First-principles data

r2SCAN run on amorphous InGaZnO4 (a-InGaZnO4), In atom (with a share of the trapped electrons; neighbours O at 2.21, 2.22, 2.22 and 2.25 Å; H at 1.97 Å; nearest metal In at 2.87 Å; 1.97 Å from the defect) at an O vacancy holding one H (charge -1; as H on metal; the missing O was bonded to 2 In and 1 Zn; nearest metals In at 2.0 Å, In at 2.1 Å, Zn at 2.4 Å, Ga at 2.8 Å and Ga at 2.9 Å) (remark: not checked against measurements; a learned potential made the glass; metals trap two of the electrons, and in HSE06 such forms are almost never as stable as charge +1; without the cell's charged background, about 0.2 eV higher per unit of positive charge; with the core hole its sign may differ) finished: initial-state In 1s binding-energy shift (relative to its element's mean in the defect-free film) = 0.34 eV, initial-state In 1s binding-energy shift (relative to the same atom without the defect) = 0.62 eV
r2SCAN run on In-Ga-Zn oxide (amorphous, 4:2:3 metal atomic ratio), In atom (bonded to 5 O; 3.93 Å from the defect) at an O vacancy holding one H (charge +1; as H on metal; the missing O was bonded to 1 In, 1 Ga and 2 Zn; nearest metals Ga at 1.7 Å, Zn at 2.1 Å, In at 2.5 Å, Zn at 2.8 Å and Zn at 3.5 Å) (remark: not checked against measurements; a learned potential made the glass; without the cell's charged background, about 0.2 eV higher per unit of positive charge; with the core hole its sign may differ) finished: initial-state In 1s binding-energy shift (relative to its element's mean in the defect-free film) = 0.15 eV, initial-state In 1s binding-energy shift (relative to the same atom without the defect) = 0.27 eV
r2SCAN run on amorphous In-Zn oxide (In:Zn = 2:1), In atom (bonded to 6 O; to 5 O without the defect; 2.68 Å from the defect) at interstitial H (charge -1; as a hydroxyl; nearest metals In at 2.6 Å, Zn at 2.7 Å, In at 2.7 Å, In at 2.7 Å and Zn at 2.8 Å) (remark: not checked against measurements; a learned potential made the glass; it may ionize in a larger cell; metals trap two of the electrons, and in HSE06 such forms are almost never as stable as charge +1; without the cell's charged background, about 0.2 eV higher per unit of positive charge; with the core hole its sign may differ) finished: initial-state In 1s binding-energy shift (relative to its element's mean in the defect-free film) = -0.69 eV, initial-state In 1s binding-energy shift (relative to the same atom without the defect) = -0.17 eV
r2SCAN run on indium gallium oxide (amorphous, 3 In per 1 Ga), In atom (bonded to 6 O; 3.46 Å from the defect) at interstitial H (charge -1; as a hydroxyl; nearest metals Ga at 2.4 Å, Ga at 2.5 Å, In at 2.7 Å, Ga at 2.8 Å and In at 3.0 Å) (remark: not checked against measurements; a learned potential made the glass; it may ionize in a larger cell; metals trap two of the electrons, and in HSE06 such forms are almost never as stable as charge +1; includes a lasting rearrangement of the glass; without the cell's charged background, about 0.2 eV higher per unit of positive charge; with the core hole its sign may differ) finished: initial-state In 1s binding-energy shift (relative to its element's mean in the defect-free film) = -0.25 eV, initial-state In 1s binding-energy shift (relative to the same atom without the defect) = -0.29 eV
r2SCAN run on indium gallium oxide (amorphous, 1 In per 1 Ga), In atom (neighbours O at 2.10, 2.16, 2.20, 2.22 and 2.57 Å; H at 1.91 Å; nearest metal In at 3.22 Å; 1.91 Å from the defect) at an O vacancy holding one H (charge +1; as H on metal; the missing O was bonded to 4 In; nearest metals In at 2.2 Å, In at 2.3 Å, In at 2.4 Å, In at 2.5 Å and In at 3.7 Å) (remark: not checked against measurements; a learned potential made the glass; without the cell's charged background, about 0.2 eV higher per unit of positive charge; with the core hole its sign may differ) finished: initial-state In 1s binding-energy shift (relative to its element's mean in the defect-free film) = 0.30 eV, initial-state In 1s binding-energy shift (relative to the same atom without the defect) = 0.26 eV
r2SCAN run on indium zinc oxide (amorphous, 1 In per 3 Zn), In atom (neighbours O at 2.13, 2.16, 2.22, 2.24, 2.29 and 2.32 Å; nearest metal Zn at 3.01 Å), defect-free quenched configuration #3 (remark: not checked against measurements; a learned potential made the glass) finished: initial-state In 1s binding-energy shift (relative to its element's mean in the defect-free film) = 0.08 eV
r2SCAN run on In-Ga-Zn oxide (amorphous, 2:1:1 metal atomic ratio), In atom (bonded to 5 O; 3.34 Å from the defect) at interstitial H (charge +1; as a hydroxyl; nearest metals Zn at 2.4 Å, Ga at 2.5 Å, In at 2.6 Å, In at 2.7 Å and In at 2.7 Å) (remark: not checked against measurements; a learned potential made the glass; without the cell's charged background, about 0.2 eV higher per unit of positive charge; with the core hole its sign may differ) finished: initial-state In 1s binding-energy shift (relative to its element's mean in the defect-free film) = 0.16 eV, initial-state In 1s binding-energy shift (relative to the same atom without the defect) = -0.11 eV
r2SCAN run on amorphous In-Ga-Zn oxide (In:Ga:Zn = 10:1:1), In atom (bonded to 6 O; 3.07 Å from the defect) at interstitial H (charge -1; as a hydroxyl; nearest metals Ga at 2.4 Å, In at 2.8 Å, In at 3.0 Å, In at 3.1 Å and In at 3.1 Å) (remark: not checked against measurements; a learned potential made the glass; metals trap two of the electrons, and in HSE06 such forms are almost never as stable as charge +1; includes a lasting rearrangement of the glass; without the cell's charged background, about 0.2 eV higher per unit of positive charge; with the core hole its sign may differ) finished: initial-state In 1s binding-energy shift (relative to its element's mean in the defect-free film) = -0.76 eV, initial-state In 1s binding-energy shift (relative to the same atom without the defect) = -0.03 eV
r2SCAN run on amorphous In2O3, In atom (bonded to 5 O; to 6 O without the defect; 2.59 Å from the defect) at an O vacancy (charge +2; the missing O was bonded to 4 In; nearest metals In at 2.3 Å, In at 2.5 Å, In at 2.5 Å, In at 2.6 Å and In at 3.1 Å) (remark: not checked against measurements; a learned potential made the glass; without the cell's charged background, about 0.2 eV higher per unit of positive charge; with the core hole its sign may differ) finished: initial-state In 1s binding-energy shift (relative to its element's mean in the defect-free film) = 0.20 eV, initial-state In 1s binding-energy shift (relative to the same atom without the defect) = 0.18 eV
r2SCAN run on In-Ga-Zn oxide (amorphous, 3:1:2 metal atomic ratio), In atom (bonded to 5 O; 3.94 Å from the defect) at interstitial H (charge +1; as a hydroxyl; nearest metals Zn at 2.3 Å, Zn at 2.5 Å, Zn at 2.5 Å, In at 2.6 Å and In at 2.7 Å) (remark: not checked against measurements; a learned potential made the glass; without the cell's charged background, about 0.2 eV higher per unit of positive charge; with the core hole its sign may differ) finished: initial-state In 1s binding-energy shift (relative to its element's mean in the defect-free film) = 0.20 eV, initial-state In 1s binding-energy shift (relative to the same atom without the defect) = -0.13 eV
r2SCAN run on indium zinc oxide (amorphous, 1 In per 1 Zn), In atom (bonded to 5 O; 3.98 Å from the defect) at interstitial H (charge +1; as a hydroxyl; nearest metals Zn at 2.2 Å, Zn at 2.3 Å, In at 2.4 Å, Zn at 2.8 Å and In at 2.9 Å) (remark: not checked against measurements; a learned potential made the glass; without the cell's charged background, about 0.2 eV higher per unit of positive charge; with the core hole its sign may differ) finished: initial-state In 1s binding-energy shift (relative to its element's mean in the defect-free film) = -0.19 eV, initial-state In 1s binding-energy shift (relative to the same atom without the defect) = 0.15 eV
r2SCAN run on In-Ga-Zn oxide (amorphous, 4:1:1 metal atomic ratio), In atom (with a share of the trapped electrons; neighbours O at 2.11, 2.23, 2.27 and 2.32 Å; nearest metal Zn at 2.53 Å; 2.53 Å from the defect) at interstitial H (charge -1; as a hydroxyl; nearest metals Zn at 2.3 Å, In at 2.5 Å, In at 2.6 Å, In at 2.6 Å and In at 2.8 Å) (remark: not checked against measurements; a learned potential made the glass; it may ionize in a larger cell; metals trap two of the electrons, and in HSE06 such forms are almost never as stable as charge +1; without the cell's charged background, about 0.2 eV higher per unit of positive charge; with the core hole its sign may differ) finished: initial-state In 1s binding-energy shift (relative to its element's mean in the defect-free film) = 0.16 eV, initial-state In 1s binding-energy shift (relative to the same atom without the defect) = -0.47 eV